Computed values

Within DFT-PBE, a neutral Mo interstitial in KAlMo2O8 (P-3m1) (36-atom cell, from the pure elements) is found to have a formation enthalpy of 4.6 eV.

Va_In⁰ (next to 4 As) in In₂AlAs₂Sb (P3m1) (24-atom cell, μi = μi(pure element)) was studied in DFT-PBEsol (remark: doubtful), where its formation enthalpy equals 2.5 eV.

Within PET-MAD-S 1.6 (machine-learned potential), Ge_Si⁰ in ordered Ge₀.₇₅Si₀.₂₅ (R3m) (germanium-rich, 28 atoms/cell) is found to have a formation enthalpy of 0.0 eV.

Within MACE-MPA-0 (machine-learned potential), Va_Te⁰ (site 1 of 3) in ordered CdSe₀.₅Te₀.₅ (P1) (24-atom cell, μi = μi(pure element)) is found to have a formation enthalpy of 2.4 eV.